Ca4GeS5 in I4, #79 by MS1 (remark: doubtful: the cell isn't fully relaxed) → formation energy -1.86 eV per atom
SiGe in P63mc, +1% biaxial strain in the (10-10) plane, other dimensions held by DFT-PBEsol → energy relative to the unstrained cell 2.654 meV/atom, mean in-plane stress, positive in tension 1.959 GPa